Task: estimate the r2SCAN+rVV10 on rescaled rev-vdW-DF2 geometries result for subsurface oxygen occupying an interstitial position in Si-terminated NbSi2(10-12) (the most weakly bound atom of an adsorbed layer of 9.8 O atoms/nm² (10 per cell), with the others left on the surface, most stable site 2.15 to 4.3 Å deep) (remark: the same calculation in rev-vdW-DF2 missed its lab check on pure metals; the layer reconstructs the surface, and other reconstructions may be lower; reference state: metastable, as a structure with one of the layer's atoms under the surface lies lower).
Answer: ΔE vs. O(ads) 2.75 eV